{"formula": "Ir2B3", "sg": "P63/mmc", "case": "on the lattice of Co2B3", "xc": "DFT (LDA)", "density of states within about 0.2 eV of the Fermi energy [states/eV per atom]": 0.244}
{"formula": "triclinic YSeO3F", "sg": "P-1, triclinic", "xc": "DFT (PBEsol)", "median energy of optical excitations [eV]": 9.204}
{"formula": "hexagonal LuHI2", "sg": "P63/mmc, hexagonal", "xc": "rev-vdW-DF2+SOC", "reciprocal of the direction-averaged inverse hole effective mass [m0]": 1.191}
{"formula": "monoclinic Ni3PdTi2HfP4", "sg": "Pm, monoclinic", "xc": "MACE-MPA-0 (machine-learned potential)", "bulk elastic modulus [GPa]": 139}